First-principles data

At the r2SCAN meta-GGA level, BaSrMgAg [F-43m] shows a mean Bader basin volume (Ba) of 32.8 Å³, a mean Bader basin volume (Sr) of 24.9 Å³, a mean Bader basin volume (Mg) of 40.3 Å³ and a mean Bader basin volume (Ag) of 43.9 Å³.
According to r2SCAN+U, Sr2LaMoO6 [#14] has a hole mass (along b) of 4.3 m_e and a hole mass (at 3° from a) of 4.6 m_e.
According to r2SCAN meta-GGA, SrLaPt8B2 [P6/mmm] has a resistivity times mean free path along worst axis of 27.8 ×10⁻¹⁶ Ω m².
At the r2SCAN+rVV10 level, NiMn2Te6 [P-31m] shows a states at the Fermi level of 0.39 per eV per atom.
According to r2SCAN meta-GGA, W2Cr3Si [R-3m] has a colour CIELAB (L*) of 80, a colour CIELAB (a*) of 0.00, a colour CIELAB (b*) of 1 and a colour CIELAB (C*) of 1.
At the r2SCAN meta-GGA level, TaNi5Cu2 [I4/mmm] shows a unscreened plasma energy of free electrons of 3.06 eV, a least unscreened plasma energy over polarisations of 2.84 eV, a lowest plasmon of 11.99 eV, a plasmonic quality −ε1/ε2 at 633 nm of 0.22, a sunlight absorbed by an opaque piece of 37 % and a daylight through a 10 nm film of 15 %.
According to r2SCAN meta-GGA, Na6MoN4 [#186] has a mean Bader charge (Na) of 0.82 e, a mean Bader charge (Mo) of 2.01 e and a mean Bader charge (N) of -1.73 e.
According to r2SCAN meta-GGA, Cr5SnSe8 [#8] has a site moments (Sn) of 0.08 μB.
According to r2SCAN meta-GGA, Ta3W3Mo2 [#71] has a mean interband ε2 from 800 to 2500 nm of 36.
According to r2SCAN meta-GGA, NaLi2TcO4 [I-42m] has an electron density of states mass of 9.3 m_e, an effective density of conduction states at 300 K of 7.1e+20 per cm³, a distance to the next conduction band of its spin of 0.08 eV, a hole mass of 7.7 m_e, a hole density of states mass of 8.6 m_e and an effective density of valence states at 300 K of 6.3e+20 per cm³.
At the HSE06 hybrid DFT level, CsFeGaF6 [#5] shows a sizes of the largest moments within atomic spheres (Fe) of 3.51 μB.
At the r2SCAN+rVV10 level, Gd2NBr3 [#2] shows an elastic constant (C44) of 21.1 GPa, an elastic constant (C55) of 22.0 GPa, an elastic constant (C66) of 12.5 GPa, an elastic constant (C14) of -9.3 GPa, an elastic constant (C15) of 2.6 GPa and an elastic constant (C16) of -0.6 GPa.